Simulation summary

Formula  Symmetry  System  lab value  Functional  Remark  Work function [eV]
Ti₃N (10-10)  #167  4.4 Å thick film  -  r2SCAN meta-GGA  -  3.25
IrSn₂  -  (311)-cut slab, ca. 8 Å thick  -  BEEF-vdW  -  4.71
ZrCoNiSn (110)  #216  6.6 Å thick film  -  r2SCAN meta-GGA  -  3.93
IrIn (100)  #12  17.4 Å thick film  -  r2SCAN meta-GGA  doubtful: the cells may differ in a second way, such as a distortion that only some of them made, so their differences needn't come from the stated change  4.57
Ba₂Ca₃Ag₂ (110)  #12  4.2 Å thick film  -  HSE06 hybrid DFT  -  2.45
Zr₄N (110)  #64  11.1 Å thick film  -  GGA-PBEsol  -  3.20
Zr₃NbC₂N₂ (11-20)  #166  6.4 Å thick film  -  vdW-DF  -  2.95
Se (010)  #63  7.8 Å thick film  Se (gray, P3121): work function = 5.9 eV (listed as electronic, not thermal, work function)  r2SCAN meta-GGA  -  5.08
Ti2Nb  I4/mmm  (001) surface, 4.4 Å film  -  r2SCAN meta-GGA  -  3.26
LaC8  P6/mmm  (10-11) surface, 9.5 Å film  -  HSE06 hybrid DFT  -  1.74
RuNi₂Cu (11-20)  #160  7.7 Å thick film  -  r2SCAN meta-GGA  -  4.24
CaRhN  P4/mmm  (110) surface, 10.1 Å film  -  r2SCAN+SOC  -  3.46